- amorphous Zn2SiO4, reaction Si-O + HCl → Si-Cl + H-O of one molecule with one Si-O bond, at one 1.63 Å bond picked as typical, with the attacked Si bonded to 4 O, and the leaving O to 1 Si and 2 Zn at angles of 122° and 129° to the bond, in the product: r²SCAN+rVV10 (remark: a learned potential made the glass; other bonds change too; the molecule falls apart with no barrier) q$_{Bader}$(attacked Si) 3.16 e, net Bader charge on the departing O -1.25 e, atoms-in-molecules (AIM) net charge of the molecule's chlorine -0.77 e, Bader charge on the transferred H atom 0.62 e
- amorphous Si$_{44}$O$_{66}$ (SiOₓ, x = 1.5), reaction Si-O + H2 → Si-H + H-O of one molecule with one Si-O bond, at one 1.66 Å bond picked for a low transition state, with the attacked Si bonded to 3 O and 1 Si, and the leaving O to 2 Si at an angle of 121° to the bond, before the molecule comes: r²SCAN+rVV10 (remark: the glass is a bond-switching model) q$_{Bader}$(attacked Si) 2.34 e, net Bader charge on the departing O -1.63 e